According to r²SCAN, the (11-23) facet of rhombohedral In₂Mg₂₄Te₁₃Se₁₃ (#146) has a surface formation energy of 0.51 J m⁻². According to r²SCAN, rhombohedral Nb₂TiScC₃N (#160) has a magnetic moment of 0.00 μB per atom. According to r²SCAN, the (001) surface of CsKLa2Th2Ti2O12 (Pmma) has an ionization potential (IP) of 2.63 eV. At the r²SCAN level, triclinic V₄Au₃AgO₁₆ (#2) shows a theoretical density of 5.21 g/cm3, a signed distance to the hull of all other phases (positive above) of 65 meV/atom and an atomization energy per atom of 4.68 eV atom⁻¹. According to HSE06, triclinic Ga₃ScO₆ (#2) has a mean atomic volume of 11.2 Å³ per atom. According to r2SCAN+rVV10, triclinic PtSbI (#2) has a B0 of 37 GPa. At the r²SCAN level, rhombohedral CrTi₃C₄ (#166) shows a mean atomic volume of 9.8 Å³ per atom. At the r²SCAN level, orthorhombic Y₂OS₂ (#62) shows an E_f of -2.86 eV atom⁻¹. According to HSE06, CaZn2As2 (P-3m1) has a calculated smallest direct gap of 1.32 eV and a calculated electronic band gap Eg with SOC included of 1.19 eV. At the HSE06 level, Li6Zn4Si3O13 (P63) shows a calculated band gap of 5.16 eV. According to r2SCAN+rVV10, the (11-20) facet of hexagonal KRbSe₂ (#189) (remark: from the mean of two faces 0.3 eV apart; about 0.9 eV more on a face of like energy) has an ionization potential (semilocal DFT) of 2.98 eV and a semi-local DFT electron affinity (EA) of 1.82 eV. At the r²SCAN level, the (010) facet of orthorhombic CoFe₂Nb₂Si (#63) shows a surface formation energy of 2.84 J m⁻². At the r2SCAN+rVV10 level, rhombohedral Sb₂TeS₂ (#160) shows a magnetic moment of 0.00 μB per atom. At the r²SCAN level, the (01-12) facet of rhombohedral AlNiSi (#166) (spin-paired calculation) shows a surface formation energy of 1.64 J m⁻². According to r²SCAN, Sc2O2S (P21/m) has a magnetic moment of 0.00 μB per atom. According to RPBE, the (100) facet of B20 iron germanide (#198) (slab: large) has a RPBE adsorption energy of H of 0.02 eV, a RPBE adsorption energy of Cl of -0.77 eV and a hydrogen adsorption energy minus chlorine adsorption energy calculated with the RPBE functional of 0.79 eV. At the r²SCAN level, monoclinic Zn₇MgGe₄O₁₆ (#10) shows an E_f of -1.82 eV atom⁻¹. According to r2SCAN+rVV10, orthorhombic TaRb₃Se₄ (#31) has a B0 of 15 GPa. At the r²SCAN level, the (210) surface of Y2Si2O7 (Pnma) shows a surface formation energy of 1.17 J m⁻². According to r²SCAN, Ag2(BF4)F2 (Pmc21) has an E_f of -2.08 eV atom⁻¹. According to r²SCAN, orthorhombic LaSbS₃ (#62) has a calculated band gap of 1.46 eV. At the HSE06 level, orthorhombic NbTaHf₂Ba₃O₁₂ (#65) shows a mean atomic volume of 14.3 Å³ per atom. At the r²SCAN level, tetragonal Nb₂B (#140) shows an E_f of -0.50 eV atom⁻¹. According to HSE06, triclinic Al₃ScCaO₇ (#2) has a calculated band gap of 6.27 eV.